When BaSrPb₄Te₆ in No. 12 (uniaxial strain ∥ [010]: -3.6%) is calculated with rev-vdW-DF2, the V/N is 37.1 Å3/atom.
We ran PET-MAD-S 1.6 (machine-learned potential) on Ti₆SiAs in No. 200 and found that its lowest Γ-point phonon frequency excluding acoustic modes (imaginary reported as negative) is 146.4 1/cm.
We ran HSE06+D3(BJ) on ZrTe₂ (zirconium ditelluride) in No. 166 ((0001) biaxial strain, ε = -0.5%) and found that its calculated bandgap is 0.00 eV.
When RbKCd₂P₂ in No. 164 is calculated with DFT-PBEsol, the V/N is 28.2 Å3/atom.